Simulation summary

* CuOSbSe$_2$Sr [P2$_1$/m, #11], T/K = 300: r2SCAN meta-GGA frequency below which phonons contribute 50% of κ$_L$ in 100 nm grains 40 cm^-1, frequency below which phonons contribute 90% of κ$_L$ in 100 nm grains 120 cm^-1
* Br$_3$RbV [P6$_3$cm, #185], T/K = 300: r2SCAN+U+rVV10 frequency below which phonons contribute 50% of κ$_L$ in 100 nm grains 78 cm^-1, frequency below which phonons contribute 90% of κ$_L$ in 100 nm grains 228 cm^-1
* Ca2HfZrN4 [P2/m], at 300 K: r2SCAN meta-GGA frequency below which phonons contribute 50% of κ$_L$ in 100 nm grains 153 cm^-1, frequency below which phonons contribute 90% of κ$_L$ in 100 nm grains 344 cm^-1
* BaCa$_3$Se$_4$ [P6$_3$/mmc, #194], T/K = 300: r2SCAN+rVV10 frequency below which phonons contribute 50% of κ$_L$ in 100 nm grains 82 cm^-1, frequency below which phonons contribute 90% of κ$_L$ in 100 nm grains 130 cm^-1